Within r2SCAN, In4P6N12S [Cm, #8] is found to have an electrons per atom (filled shells, N 2p) of 4.1, a band centre from the valence band top (filled shells, N 2p) of -5.55 eV, an electrons per atom (filled shells, S 3p) of 4.6 and a band centre from the valence band top (filled shells, S 3p) of -3.76 eV. Na2PuCl5 (sodium plutonium chloride) [Cmcm, #63] was studied in r²SCAN+U, where its electrons per atom (filled shells, Pu 6d) equals 1.7, its electrons per atom (filled shells, Pu 5f) equals 5.2, its band centre from the valence band top (filled shells, Pu 5f) equals -0.68 eV, its electrons per atom (filled shells, Cl 3p) equals 5.5 and its band centre from the valence band top (filled shells, Cl 3p) equals -2.70 eV. Within r2SCAN, Ba2HoTaO6 [Fm-3m] is found to have an electrons per atom (filled shells, Ba 5p) of 5.9, a band centre from the valence band top (filled shells, Ba 5p) of -10.76 eV, an electrons per atom (filled shells, Ho 5d) of 1.4, a band centre from the valence band top (filled shells, Ho 5d) of -2.44 eV, an electrons per atom (filled shells, Ta 5d) of 2.4 and a band centre from the valence band top (filled shells, Ta 5d) of -3.18 eV. Within r2SCAN, intermetallic La3Cu4Au2 [C2/m, #12] is found to have an electrons per atom (filled shells, La 5d) of 2.3, a band centre from the Fermi level (filled shells, La 5d) of -2.41 eV, an electrons per atom (filled shells, La 4f) of 0.2, a band centre from the Fermi level (filled shells, La 4f) of -2.08 eV, an electrons per atom (filled shells, Cu 3d) of 9.7 and a band centre from the Fermi level (filled shells, Cu 3d) of -2.98 eV.